Ti<sub>5</sub>TaN<sub>6</sub> in No. 12 | PBEsol | mean density of states in a window of roughly ±0.4 eV centred on E<sub>F</sub>: 0.422 states/eV per atom | Hill-averaged shear modulus G<sub>H</sub>: 194.3 GPa | Young's modulus (Voigt–Reuss–Hill average): 481.6 GPa | Poisson's ratio (Voigt–Reuss–Hill average): 0.239 | polycrystalline longitudinal elastic wave velocity v<sub>l</sub>: 8.787 km/s | v<sub>t</sub> (polycrystal): 5.146 km/s